## a single Ru adatom on Ta(110)
transition-state theory on PBEsol with r²SCAN+rVV10's prefactor results
remark: the same calculation in r2SCAN+rVV10 missed its lab check on barriers
adatom hop rate per path along the easy diffusion direction at 25 °C: 7.9 s⁻¹
adatom hop rate per path along the easy diffusion direction at 100 °C: 1500 s⁻¹
adatom hop rate per path along the easy diffusion direction at 250 °C: 590000 s⁻¹
adatom hop rate per path along the easy diffusion direction at 400 °C: 1.6e+07 s⁻¹

## lone W adatom on W(110) capped with one pseudomorphic Mo monolayer
transition-state theory on RPBE with r²SCAN+rVV10's prefactor results
remark: not checked against measurements; the added element's arrangement is assumed
adatom hop rate per path along the easy diffusion direction at 25 °C: 1.3 s⁻¹
adatom hop rate per path along the easy diffusion direction at 100 °C: 350 s⁻¹
adatom hop rate per path along the easy diffusion direction at 250 °C: 200000 s⁻¹
adatom hop rate per path along the easy diffusion direction at 400 °C: 6.8e+06 s⁻¹

## a single Cu adatom on one layer of pseudomorphic Ni on Cu(111)
transition-state theory on r²SCAN+rVV10 with PBEsol's prefactor results
remark: not checked against measurements; the added element's arrangement is assumed; only a scale, as the barrier is under 3 kT
adatom hop rate per path along the easy diffusion direction at 25 °C: 1.5e+11 s⁻¹
adatom hop rate per path along the easy diffusion direction at 100 °C: 2.6e+11 s⁻¹
adatom hop rate per path along the easy diffusion direction at 250 °C: 4.7e+11 s⁻¹
adatom hop rate per path along the easy diffusion direction at 400 °C: 6.5e+11 s⁻¹

## a single Rh adatom on bare NiSi(010), in the setting Pnma, whose b is the shortest axis
transition-state theory on RPBE with r²SCAN+rVV10's prefactor results
remark: the same calculation in r2SCAN+rVV10 missed its lab check on barriers; probably depends on the cell's size; the thin slab distorts; the surface is metastable, as it has a lower form
adatom hop rate per path along the easy diffusion direction at 25 °C: 5.5e-07 s⁻¹
adatom hop rate per path along the easy diffusion direction at 100 °C: 0.0035 s⁻¹
adatom hop rate per path along the easy diffusion direction at 250 °C: 75 s⁻¹
adatom hop rate per path along the easy diffusion direction at 400 °C: 19000 s⁻¹

## a single Cu adatom on Ru(0001) with a quarter monolayer of N
transition-state theory on r²SCAN+rVV10 with PBEsol's prefactor results
remark: not checked against measurements; the slab's magnetism may be an artefact; the added element's arrangement is assumed
adatom hop rate per path along the easy diffusion direction at 25 °C: 5.3e+09 s⁻¹
adatom hop rate per path along the easy diffusion direction at 100 °C: 1.7e+10 s⁻¹
adatom hop rate per path along the easy diffusion direction at 250 °C: 6.8e+10 s⁻¹

## isolated Co adatom on Co(0001) with in-surface Bi at a concentration of 1/4 ML
transition-state theory on r²SCAN+rVV10 with RPBE's prefactor results
remark: not checked against measurements; the adatom is metastable, as it's lower once it enters or rearranges the surface; the added element's arrangement is assumed
adatom hop rate per path along the easy diffusion direction at 25 °C: 25000 s⁻¹
adatom hop rate per path along the easy diffusion direction at 100 °C: 1e+06 s⁻¹
adatom hop rate per path along the easy diffusion direction at 250 °C: 6.8e+07 s⁻¹
adatom hop rate per path along the easy diffusion direction at 400 °C: 7e+08 s⁻¹

## lone Cu ad-atom on Hf(0001)
transition-state theory on PBEsol results
remark: the same calculation in r2SCAN+rVV10 missed its lab check on barriers; only a scale, as the barrier is under 3 kT
adatom hop rate per path along the easy diffusion direction at 250 °C: 1.4e+11 s⁻¹
adatom hop rate per path along the easy diffusion direction at 400 °C: 2.5e+11 s⁻¹

## a single Cu adatom on one layer of pseudomorphic Cu on Rh(111)
transition-state theory on r²SCAN+rVV10 with PBEsol's prefactor results
remark: not checked against measurements; the slab's magnetism may be an artefact; the added element's arrangement is assumed
adatom hop rate per path along the easy diffusion direction at 25 °C: 1e+11 s⁻¹